DFT results

- intermetallic ScZrRuCu (F-43m, no. 216): r2SCAN NN Sc–Cu separation 2.81 Å, NN Sc–Ru separation 2.81 Å, NN Zr–Ru separation 2.81 Å